Calculated properties

At the r2SCAN+rVV10 level, a free-standing (001) film of 6 cation layers cut from polar orthorhombic (Pca21) HfO2 (polar axis c, 1×2 cell, with 2 × (OH⁻ added on the positive face and H⁺ added on the negative face), doped with 1 La for Hf and 1 interstitial H per 52 Å² cell, dopants in the middle layers) (remark: not checked against measurements) shows a ΔE_sol (host + hexagonal La2O3 + H2O → doped host + monoclinic HfO2) of -0.024 eV per La. According to HSE06 hybrid DFT, a vacant Zn site neighboring a F dopant on an O site in ZnO (charge +1, spin 1, about Cs symmetry, nucleus: Zn with 4 O at 1.94 to 2.01 Å, 2.01 Å from the atom with the most spin, mean of 2 alike, the lower in isotropic coupling's size of 2 such) (remark: the isotropic part lacks core polarization) has a ⁶⁷Zn principal hyperfine coupling constant (smallest in magnitude) of -7.13 MHz, a ⁶⁷Zn principal hyperfine coupling constant (intermediate in magnitude) of -10.5 MHz and a ⁶⁷Zn principal hyperfine coupling constant (largest in magnitude) of -10.7 MHz. According to PBE0-D3(BJ), the gas-phase reaction CH3I → CH2I + H has a bond dissociation energy at 298 K (as an enthalpy) of 407.8 kJ mol⁻¹ and an entropy of reaction, ΔS_rxn (T = 298 K, P = 1 bar) of 127 J/(mol K). According to HSE06 on r2SCAN+rVV10 geometries, monoclinic (P21/c) ZrO2 with Ga on 3.12% of the cation sites and Ta on 3.12% of the cation sites (stress-free, one quasi-random Zr30GaTaO64 cell) (remark: not checked against measurements) has a highest occupied electronic level measured from that of the polar Pca2_1 structure, with energies lined up at the anions of 0.00 eV and a conduction-band offset relative to the polar Pca21 phase (anion-aligned) of -0.13 eV. At the DFT (PBEsol) level, the band of the C-H stretch of CH bonded to three C (mixed with the motion of the slab's own bonds; 16 modes per cell) on diamond (111) slab with every top-layer C capped by a single H (cell area 0.9 nm²) (remark: not checked against measurements) shows an out-of-plane IR intensity per cell of 200 km/mol. At the PBEsol (partly with r2SCAN force constants) + T-matrix and Boltzmann transport level, a Ni interstitial defect in AlSb (electrically neutral) (remark: the same calculation in r2SCAN missed its lab check) shows a threshold defect concentration (10% decrease in lattice thermal conductivity κ_lat, 300 K) of 9.7e+18 cm⁻³ and a threshold defect concentration (50% decrease in lattice thermal conductivity κ_lat, 300 K) of 1.4e+20 cm⁻³. At the r2SCAN meta-GGA level, an In atom (neighbours O at 2.05, 2.05, 2.06 and 2.16 Å; nearest metal Zn at 3.24 Å; 3.5 Å from the defect) at an O vacancy (charge +2; the missing O was bonded to 2 In, 1 Ga and 1 Zn; nearest metals Zn at 2.0 Å, In at 2.2 Å, Ga at 2.3 Å, In at 2.6 Å and Zn at 3.1 Å) in amorphous In-Ga-Zn oxide (In:Ga:Zn = 4:2:3) (remark: not checked against measurements; a learned potential made the glass; without the cell's charged background, about 0.2 eV higher per unit of positive charge; with the core hole its sign may differ) shows an initial-state contribution to the In 1s binding energy shift from the average over In atoms in the defect-free film of 0.76 eV and an initial-state In 1s core-level shift (CLS) from the same atom's binding energy in the pristine structure of 0.53 eV. At the r2SCAN meta-GGA level, an O atom (bonded to 2 Ga and 1 Zn at 1.84 to 1.95 Å) in amorphous oxide with a metal composition of In:Ga:Zn = 2:2:1 (sample 8, generated by quenching, no defect introduced) (remark: such values missed their lab check; a learned potential made the glass) shows a ¹⁷O NMR quadrupolar coupling parameter C_Q of 5.13 MHz and a quadrupolar asymmetry of 0.51. According to PBEsol on r2SCAN+rVV10 geometries, a freestanding Hf0.5Zr0.5O2 membrane with (111) faces and 5 cation layers, derived from the polar oIII polymorph (Pca2_1) (c is the polar axis, cation planes alternate between Hf and Zr, in-plane strain +1.5% (biaxial), nothing adsorbed) (remark: not checked against measurements; includes the effect of the field from its faces' net charge) has a (E_slab − N·E_bulk)/(2A), with E_bulk at the same strain as the slab of 1.370 J m-2 and an energy relative to the unstrained bulk monoclinic (P21/c) phase of 473.6 meV per cation. At the r2SCAN+rVV10//rev-vdW-DF2 level, the net reaction MoO2I2(gas) + 3 CH3CH2OH(gas) → Mo(solid) + 3 CH3CHO(gas) + 2 H2O(gas) + 2 HI(gas) (remark: this method missed its lab check, putting depositions too far uphill) shows a reaction energy from total electronic energies of 3.50 eV, a Gibbs free energy of reaction at 200 °C and 1 bar partial pressure of each gas of 0.93 eV, a Gibbs free energy of reaction at 300 °C and 1 bar partial pressure of each gas of 0.49 eV and a Gibbs free energy of reaction at 400 °C and 1 bar partial pressure of each gas of 0.06 eV. At the r2SCAN meta-GGA level, an O interstitial defect in Ge (at the measured lattice, charge 0, atom: Ge with 1 O at 1.79 Å and 3 Ge at 2.42 to 2.43 Å, 1.8 Å from the defect) shows a ground-state q_Bader(Ge) of 0.57 e and a Bader charge difference Δq of Ge (defective minus pristine crystal) of 0.57 e. According to HSE06-D3(BJ)//r2SCAN+rVV10, HfCl4 adsorbed on a full inhibitor layer of butanethiol (bound by BuSH + OH* → C4H9S* + H2O; 5.6 per nm²) on Cu2O(100) with 5.6 bridging OH per nm² (a model of copper's native oxide) (1.43 nm² cell) (remark: not checked against measurements) has an adsorption energy for molecular (undissociated) adsorption, negative if favourable of -0.39 eV. At the r2SCAN+rVV10 level, a rutile-type TiO2–GeO2 superlattice with (001) interfaces (3 cation layers alternating with 3, unstressed Amm2 phase, parent rutile axes with a ≤ b) (remark: not checked against measurements; the cell is polar, so this may be a frozen ferroelectric's response; undoped rutile TiO2 comes out much too soft) shows an ionic polarization P_ion (nominal charges) of 10.2 μC cm⁻². At the RPBE//rev-vdW-DF2 level, the reaction CoCp2* + H* → Co(Cp)* + CpH* on Al/Co-terminated CoAl(110) (remark: this method puts whole depositions too far uphill; the program warned about an electronic state; may include the slab's own magnetism) shows a surface reaction energy ΔE, each adsorbate in its own cell of -1.30 eV. At the r2SCAN meta-GGA level, wurtzite Al0.75Sc0.25N with compensating vacancies on 4.17% of the cation sites and compensating vacancies on 4.17% of the N sites (stress-free, one quasi-random Al34Sc12N46 cell, single domain) shows a piezoelectric coefficient e33 of 2.76 C/m², a piezoelectric coefficient e31 of -0.56 C/m², a piezoelectric coefficient e15 of -0.17 C/m² and a thin-film piezoelectric stress constant e31,f (clamped) of -2.27 C/m². According to r2SCAN meta-GGA, InP (F-43m, No. 216) (under [221] uniaxial tensile stress) has a ρv² of the slowest elastic wave at 17.5% elongation of 5.3 GPa. At the ωB97M-V//ωB97X-D3(BJ) level, the Si(CF3)⁻ + CF3 channel of dissociative attachment to Si(CF3)2 in the gas phase (remark: not checked against measurements) shows a thermochemical threshold at 0 K of 1.33 eV. At the r2SCAN+rVV10 level, polar orthorhombic (Pca21) HfO2 with Zr on 50% of the cation sites, with the dopants filling adjacent cation planes in turn, normal to the polar phase's c axis (stress-free, Hf16Zr16O64 cell) shows an a lattice parameter of 5.250 Å, a lattice constant b of 5.040 Å and a c-axis lattice constant of 5.063 Å. At the a mean-field microkinetic model on optB88-vdW//rev-vdW-DF2 (worse than guessing on published processes) level, thermal ALD MoSi2 (substrate: hexagonal MoSi2(10-11), termination: Si, pulse order: MoF5, SiH3Cl) (doses: 10 Pa for 2 s then 100 Pa for 10 s, with 5 s purges) (remark: this model missed its lab check; some by-products' volatility is assumed; saturation is unsure, as dense layers rebuild the surface; a dose's limit may be the assumed depth at some temperatures) shows a minimum temperature of the ALD window, scanned from 50 to 400 °C of 325 °C and an upper bound of the ALD temperature window, 50–400 °C scan of 400 °C. At the RPBE//rev-vdW-DF2 level, Rh(211) with adsorbed CH4 (remark: the same calculation in rev-vdW-DF2 missed its lab check) shows an Ead (negative = bound) of 0.14 eV. According to PBE0-D3(BJ), gaseous Sr(acnac)2 (acnac: 4-methylamino-3-penten-2-onato) has a Sr-L bond length (L bound through N) of 2.498 Å, a Sr-L bond length (L bound through O) of 2.348 Å, an IAO partial charge of the central Sr atom of 1.82 e and a q(Sr) of the central atom from Bader analysis of 1.66 e. According to r2SCAN-D4//PBE0-D3(BJ), gaseous [W(OEt)5]2 (remark: a ground state's spin is unsure) has a singlet–triplet energy difference E(S) − E(T) of -41.3 kJ mol⁻¹. According to HSE06 on r2SCAN geometries, an O atom (bonded to 1 Ga and 3 Zn; 3.31 Å from the defect) at an O vacancy (charge +2; the missing O was bonded to 2 In and 1 Zn; nearest metals In at 2.1 Å, In at 2.4 Å, Zn at 2.7 Å, Ga at 3.1 Å and Zn at 3.4 Å) in amorphous oxide with a metal composition of In:Ga:Zn = 2:1:2 (remark: such values missed their lab check; a learned potential made the glass) has a ¹⁷O NMR quadrupolar coupling parameter C_Q of -1.42 MHz. At the r2SCAN meta-GGA level, iron on an aluminum site at a coherent twin boundary (CTB) on (111) in Al (Fm-3m, No. 225) shows a magnetic moment of Fe at the site nearest the fault plane of 2.33 μB and a magnetic moment of Fe far from the fault of 2.31 μB.